## trigonal Li3 O3 Sc1 (P-31m, #162)
HSE06 results
calculated least direct gap: 6.14 eV